Simulation summary

Within BSE on r2SCAN, C5H8ON2F4 (C2/c) is found to have a linear dichroism of the N K edge of 12.38 Mb and a depth of the N K edge's first peak under the conduction band by the Bethe-Salpeter equation of 7.4 eV.
(NO)(PF6) (P1) was studied in BSE on r2SCAN, where its linear dichroism of the N K edge equals 25.97 Mb and its depth of the N K edge's first peak under the conduction band by the Bethe-Salpeter equation equals 9.3 eV.
Within BSE on r2SCAN, NOF3 (R3m) is found to have a linear dichroism of the N K edge of 26.40 Mb and a depth of the N K edge's first peak under the conduction band by the Bethe-Salpeter equation of 7.6 eV.
Within BSE on r2SCAN, Zn(NO3)2 (R-3) is found to have a linear dichroism of the N K edge of 21.29 Mb and a depth of the N K edge's first peak under the conduction band by the Bethe-Salpeter equation of 5.5 eV.
Within BSE on r2SCAN, RbZn2N2O2F7 (C2/m) is found to have a linear dichroism of the N K edge of 25.72 Mb and a depth of the N K edge's first peak under the conduction band by the Bethe-Salpeter equation of 6.6 eV.
Nd(NO3)(OH)2 (P-1) was studied in BSE on r2SCAN, where its linear dichroism of the N K edge equals 21.33 Mb and its depth of the N K edge's first peak under the conduction band by the Bethe-Salpeter equation equals 6.2 eV.
Within BSE on r2SCAN, NSOF7 (P1) is found to have a linear dichroism of the N K edge of 24.13 Mb and a depth of the N K edge's first peak under the conduction band by the Bethe-Salpeter equation of 9.8 eV.
SiNF7 (R3m) was studied in BSE on r2SCAN, where its linear dichroism of the N K edge equals 13.92 Mb and its depth of the N K edge's first peak under the conduction band by the Bethe-Salpeter equation equals 9.3 eV.
Within BSE on r2SCAN, (NF3)(CF4) (Pc) is found to have a linear dichroism of the N K edge of 13.73 Mb and a depth of the N K edge's first peak under the conduction band by the Bethe-Salpeter equation of 9.3 eV.
sinoite (Si2ON2) was studied in BSE on r2SCAN, where its linear dichroism of the N K edge equals 2.92 Mb and its depth of the N K edge's first peak under the conduction band by the Bethe-Salpeter equation equals 0.0 eV.
Within BSE on r2SCAN, Li7N2H (R-3m) is found to have a linear dichroism of the N K edge of 2.33 Mb and a depth of the N K edge's first peak under the conduction band by the Bethe-Salpeter equation of -0.4 eV.
MoNOF7 (P-1) was studied in BSE on r2SCAN, where its linear dichroism of the N K edge equals 25.51 Mb and its depth of the N K edge's first peak under the conduction band by the Bethe-Salpeter equation equals 8.0 eV.